Computed values

SrRuO₃(001)/wz-Al₀.₆₇Sc₀.₃₃N(0001)/SrRuO₃(001) heterostructure in short circuit with SrO electrode termination at both interfaces, 8 cation planes thick, ordered alloy with zigzag chains of the rarer cation, cubic perovskite SrRuO3 strained to fit the film, abrupt single-domain model, polarity named as it started; r²SCAN+rVV10 (remark: not checked against measurements); mean cation–anion relative polar displacement along the plane normal in the bulk: 0.50 angstrom
a shorted capacitor of wurtzite Al0.67Sc0.33N (0001) between Ti-ended TiN(111) electrodes, 8 cation planes thick, ordered alloy with zigzag chains of the rarer cation, rock-salt TiN strained to fit the film, abrupt single-domain model, with 1/3 N removed for each outermost cation at its top interface, polarized away from the top interface; r²SCAN+rVV10 (remark: not checked against measurements); mean cation–anion relative polar displacement along the plane normal in the bulk: 0.50 angstrom
wurtzite-type ZnO(0001) capacitor with N-terminated NbN(111) electrodes at zero bias, thickness 8 cation planes, B1-NbN strained in plane to the ferroelectric, atomically sharp interfaces, monodomain; r²SCAN+rVV10 (remark: not checked against measurements); mean cation–anion relative polar displacement along the plane normal in the bulk: 0.63 angstrom
FE KNbO₃ (tetragonal, P4mm, (001) orientation) contacted on both sides by TiC(001) electrodes shorted together, 17 cation planes thick, ending in NbO2, rock-salt TiC strained to fit the film, abrupt single-domain model; r²SCAN+rVV10 (remark: not checked against measurements); mean cation–anion relative polar displacement along the plane normal in the bulk: 0.14 angstrom
ferroelectric orthorhombic (Pca2_1) Hf₀.₅Zr₀.₅O₂ (001) film sandwiched between short-circuited NiO₂-terminated LaNiO₃(001) electrodes, 8 cation planes thick, ordered alloy, cubic perovskite LaNiO3 strained to fit the film, abrupt single-domain model, polarization counted from cubic fluorite; r²SCAN+rVV10 (remark: not checked against measurements); mean cation–anion relative polar displacement along the plane normal in the bulk: 0.29 angstrom
ferroelectric orthorhombic (Pca2_1) ZrO₂ (001) film sandwiched between short-circuited VO₂-terminated SrVO₃(001) electrodes, 8 cation planes thick, cubic perovskite SrVO3 strained to fit the film, abrupt single-domain model, polarization counted from cubic fluorite; r²SCAN+rVV10 (remark: not checked against measurements); mean cation–anion relative polar displacement along the plane normal in the bulk: 0.29 angstrom
short-circuited metal-insulator-metal stack (metal: Mo(110), insulator: wurtzite Al₀.₆₇Sc₀.₃₃N(0001)), 8 cation planes thick, ordered alloy with zigzag chains of the rarer cation, bcc Mo strained to fit the film, abrupt single-domain model, with 2/3 N added for each outermost cation at its top interface, polarized away from the top interface; r²SCAN+rVV10 (remark: not checked against measurements); mean cation–anion relative polar displacement along the plane normal in the bulk: 0.50 angstrom
a shorted capacitor of polar (Pca21) HfO2 (111) between Si-ended NiSi2(111) electrodes, 6 cation planes thick, fluorite-type NiSi2 strained to fit the film, abrupt single-domain model, polarization counted from cubic fluorite; r²SCAN+rVV10 (remark: not checked against measurements); mean cation–anion relative polar displacement along the plane normal in the bulk: 0.17 angstrom
capacitor stack at 0 V (film: wurtzite GaN (0001), both electrodes: Zr (0001)), 8 cation planes thick, hcp Zr strained to fit the film, single domain; r²SCAN+rVV10 (remark: not checked against measurements); mean cation–anion relative polar displacement along the plane normal in the bulk: 0.64 angstrom
short-circuited metal-insulator-metal stack (metal: Au(111), insulator: wurtzite Al₀.₆₇Sc₀.₃₃N(0001)), sharp-interface monodomain model, 8 cation planes, ordered supercell with zigzag minority-cation chains, Au (fcc, Fm-3m) strained to the film's in-plane cell; r²SCAN+rVV10 (remark: not checked against measurements); mean cation–anion relative polar displacement along the plane normal in the bulk: 0.50 angstrom
(001)-oriented polar orthorhombic ZrO₂ (space group Pca2_1) between short-circuited (0001)-oriented rhenium electrodes, single-domain film of 8 cation planes, atomically sharp contacts to hcp rhenium strained to match it, polarization with respect to the cubic fluorite phase; r²SCAN+rVV10 (remark: not checked against measurements); mean cation–anion relative polar displacement along the plane normal in the bulk: 0.29 angstrom
short-circuited metal-insulator-metal stack (metal: Pt(111), insulator: wurtzite Al₀.₆₇Sc₀.₃₃N(0001)), 8 cation planes thick, ordered alloy with zigzag chains of the rarer cation, fcc Pt strained to fit the film, single domain, with 1 N added for each outermost cation at its top interface, polarized away from the top interface; r²SCAN+rVV10 (remark: not checked against measurements); mean cation–anion relative polar displacement along the plane normal in the bulk: 0.50 angstrom